| formula | symmetry | case | theory | remark | result |
|---|---|---|---|---|---|
| Mg2AsI | R3m | - | PBE+D3(BJ) | without LO-TO splitting | highest zone-center phonon frequency 349 cm⁻¹ |
| InGaAlP3 | P3m1 | - | GFN1-xTB (tight binding) | without LO-TO splitting | highest zone-center phonon frequency 379 cm⁻¹ |
| rhombohedral GaYN2 | R3m | - | GGA-PBEsol | - | density 5.311 g/cm³; mean distance to the nearest neighbour 2.027 Å; lattice constant a 3.439 Å; lattice constant c 17.09 Å; mean distance from the Y site to its 4 nearest neighbours 2.197 Å |
| monoclinic Cu3Zn2Al5 | Cm | - | PBEsol+D3(BJ) | - | density of states within about 0.2 eV of the Fermi level 0.268 states/eV per atom |
| orthorhombic YAl2N3 | Immm | - | r²SCAN | without LO-TO splitting | highest zone-center phonon frequency 671 cm⁻¹ |
| tetragonal MnFe3 | P4/mmm | - | optB88-vdW | - | density of states within about 0.2 eV of the Fermi level 1.034 states/eV per atom; mean Fermi velocity 2.468 10⁵ m/s; spin polarisation near the Fermi level 42.04 %; largest spin moment on one atom 2.224 μB |
| trigonal AlBN2 | P3m1 | uniaxial [11-20] strain of -1% | GGA-PBE | - | calculated band gap 4.08 eV |
| orthorhombic HfTiV2O8 | C222 | under biaxial strain of -1.5% in the (010) plane | GGA-PBEsol | - | lattice constant a 5.269 Å; lattice constant b 9.937 Å; lattice constant c 5.275 Å; density 5.486 g/cm³; mean distance to the nearest neighbour 1.898 Å; shortest distance from Hf to its first shell of neighbours 2.000 Å |
| trigonal CoCuAl3 | P3m1 | - | GGA-PBE | - | volume 14.3 Å³ per atom |
| CuGa5S8 | P-42m | - | PET-OMat-S+D3(BJ) (machine-learned potential) | - | bulk modulus 51 GPa |
| orthorhombic Fe3Co3Pt2 | Pmmm | uniaxial [100] strain of +0.75% | EAM (force field) | - | volume 11.9 Å³ per atom |
| tetragonal ordered In0.6Ga0.4P | I-4m2 | uniaxial [100] strain of +2.4% | LAK | - | hole mass (harmonic mean over directions) 0.257 m_e; energy relative to the unstrained cell 4.618 meV/atom; uniaxial stress, positive in tension 2.582 GPa |
| tetragonal Ru2PtNi | P4/mmm | uniaxial [100] strain of +1.2% | PET-OMat-S (machine-learned potential) | - | volume 13.6 Å³ per atom |
| Hf3S5Se | - | nanosheet, in-plane strain: +1.5%, biaxial | RPBE | - | calculated band gap 1.47 eV |
| monoclinic ordered CdS0.1Se0.9 | Cm | - | GGA-PBEsol | - | hole mass (harmonic mean over directions) 0.145 m_e |
| tetragonal Hf3Nb2O10 | I4/mmm | +2.4% (001) biaxial strain, out-of-plane dimension fixed | r²SCAN | doubtful: the average over energy may be far from the value at the Fermi level itself, and can even change the other way | density of states within about 0.4 eV of the Fermi level 0.541 states/eV per atom |
| CuPt-type In0.5Al0.5P | - | under biaxial strain of -2.4% in the (0001) plane | GGA-PBEsol | - | volume 22.0 Å³ per atom |
| paraelectric LN | - | under biaxial strain of -0.5% in the (11-20) plane | GGA-PBEsol | - | strain normal to the (11-20) plane 0.307 % |
| rhombohedral Pb2SnTiO6 | R3m | +2% (0001) biaxial strain, out-of-plane dimension fixed | GLLB-SC | - | calculated band gap 3.98 eV |
| Sb | Fm-3m | - | GGA-PBE | - | density of states within about 0.2 eV of the Fermi level 0.720 states/eV per atom; mean Fermi velocity 13.45 10⁵ m/s |
| Li2VNbO6 | R3 | on the lattice of Li2TaNbO6 | GGA-PBE | - | mean distance to the nearest neighbour 1.859 Å; mean distance from the V site to its 6 nearest neighbours 1.960 Å |
| monoclinic IrPt3Ge2Si2 | Pm | under biaxial strain of +1% in the (001) plane | GGA-PBE | - | density of states within about 0.2 eV of the Fermi level 0.282 states/eV per atom; energy relative to the unstrained cell 2.552 meV/atom; mean in-plane stress, positive in tension 2.665 GPa |
| InB3Sb4 | R3m | - | r²SCAN | - | volume 22.5 Å³ per atom |
| ordered GaTe0.5Se0.5 | - | nanosheet, in-plane strain: +2%, biaxial | GGA-PBEsol | doubtful | ionization potential 5.72 eV |